First-principles data

Hg3Se2Te (Pmm2), Sb substituting for Te, 1 in 4 by PET-OMat-S+D3(BJ) (machine-learned potential) → substitution energy 0.9 eV
LaTaO4 (Cmc21), Pt substituting for Ta, 1 in 4 by r2SCAN+rVV10 (remark: doubtful: it includes the strain energy of another functional's geometry) → substitution energy 10.1 eV